Ti3Nb3C4 in P3m1; HSE06 hybrid DFT; average volume per atom 13 Å^3/atom